Calculated properties

Formula & System & Functional & Remark & Result \\
\hline
gas-phase dissociative ionization e⁻ + Hf(OMe)4(thf) → Hf(OMe)3(thf)⁺ + OCH3 + 2 e⁻ & thf: tetrahydrofuran & B2GP-PLYP-D3(BJ)//ωB97X-D3(BJ) & not checked against measurements & 0 K thermochemical threshold energy 8.94 eV \\
hydroxylated α-Al2O3(0001), with 15.3 bridging OH per nm² & loss peak (mostly the O-H stretch of hydrogen-bonded OH bonded to two Al and Hf) in the infrared difference spectrum (after less before, reacting groups only, field normal to the surface, 20 cm-1 line width) of the step O-H* + O-Hf(OH)3* → (O)2Hf(OH)2* + H2O (earlier: HfCl4 binds at O-H and loses Cl as HCl, then H2O replaces the grafted group's Cl with OH, releasing HCl (three times)), 1.4 nm² cell & r²SCAN+rVV10 & not checked against measurements; the product may have lower forms & IR int. loss (normalized per cell, height-matched single line) 2.6 km/mol \\
atomic N adsorbed on Ru(0001) precovered with 1.3 hfac per nm² & 1.59 nm² cell, hfac: hexafluoroacetylacetonate & RPBE//rev-vdW-DF2 & the same calculation in rev-vdW-DF2 missed its lab check on clean surfaces & formation energy relative to NH$_{3}$(g) and H$_{2}$(g) 0.00 eV \\
EtSH adsorbed on bare rutile GeO2(110) & coverage 0.93 per nm², intact & r²SCAN+rVV10 & - & minimum S-Ge distance between adsorbate S and surface Ge 2.45 angstrom; shortest donor-H-to-acceptor distance in S-H···O hydrogen bonds from the adsorbate 1.99 angstrom; largest change in S-H bond length on adsorption 0.024 angstrom \\